Within RPA@r2SCAN, BiGaF6 (space group R-3) is found to have a formation energy per atom of -2.60 eV atom⁻¹.

Within LDA+SOC, Pt2S3Te (space group P3m1) (remark: doubtful: it includes the strain energy of another functional's geometry) is found to have a formation energy per atom of -0.42 eV atom⁻¹.

Within mBEEF, CaSiAs2 (space group I-42d) is found to have a formation energy per atom of -0.67 eV atom⁻¹.

Within r2SCAN+rVV10, Sn2BiSbS5 (space group R3m) is found to have a formation energy per atom of -0.41 eV atom⁻¹.

Within r2SCAN+rVV10, ZrPt2S2Se4 (space group C2/m) is found to have a formation energy per atom of -0.78 eV atom⁻¹.

Within N12, Hf2NiS4 (space group Cm) is found to have a formation energy per atom of -1.32 eV atom⁻¹.

Within WC, TiTaNb2Mo4 (space group R-3m) (remark: doubtful: it includes the strain energy of another functional's geometry) is found to have a formation energy per atom of -0.13 eV atom⁻¹.

SnIn2GeN4 (space group I-42m) was studied in DFT (PBEsol), where its formation energy per atom equals 0.12 eV atom⁻¹.

Within DFT (r2SCAN), Tl3PS3 (space group R3m) is found to have a formation energy per atom of -0.44 eV atom⁻¹.

Pb2Sn4TeSe5 (space group C2) was studied in MS-PBEl (remark: doubtful: it includes the strain energy of another functional's geometry), where its formation energy per atom equals -0.37 eV atom⁻¹.

Within PET-MAD-S 1.6 (machine-learned potential), Cs2ScInBr6 (space group R-3) is found to have a formation energy per atom of -1.92 eV atom⁻¹.

FeIrSi8 (space group Cmmm) was studied in DFT (PBEsol), where its formation energy per atom equals -0.27 eV atom⁻¹.

Within DFT (r2SCAN), Cd2Zn3S3Te2 (space group R3m) is found to have a formation energy per atom of -0.69 eV atom⁻¹.

CaPbZr2O6 (space group Imm2) was studied in MS-B86bl, where its formation energy per atom equals -2.78 eV atom⁻¹.

V2Ir3Sn (space group P4/mmm) was studied in DFT (r2SCAN), where its formation energy per atom equals -0.31 eV atom⁻¹.

Mg3ZnO4 (space group Pm) was studied in r2SCAN+D3(BJ)-ATM, where its formation energy per atom equals -2.58 eV atom⁻¹.

Cu2PbGe3As6 (space group P1) was studied in BEEF-vdW (remark: doubtful: it includes the strain energy of another functional's geometry), where its formation energy per atom equals 0.04 eV atom⁻¹.

Within DFT (r2SCAN), AgAs3 (space group R-3m) is found to have a formation energy per atom of 0.20 eV atom⁻¹.

Within hybrid DFT (HSE06), LuPtGe3 (space group I4mm) (remark: doubtful: it includes the strain energy of another functional's geometry) is found to have a formation energy per atom of -0.53 eV atom⁻¹.

Rb2PdCuF6 (space group Fm-3m) was studied in DFT (r2SCAN), where its formation energy per atom equals -2.24 eV atom⁻¹.

Within DFT (PBEsol), In3BNSb3 (space group R3m) is found to have a formation energy per atom of 0.38 eV atom⁻¹.

SrCa3Ag6Ga2 (space group R3m) was studied in r2SCAN+SOC, where its formation energy per atom equals -0.30 eV atom⁻¹.

Within optB88-vdW, Li2Tl2SSe3 (space group C2) is found to have a formation energy per atom of -0.67 eV atom⁻¹.

TlBiF4 (space group R-3m) was studied in DFT (PBEsol), where its formation energy per atom equals -2.18 eV atom⁻¹.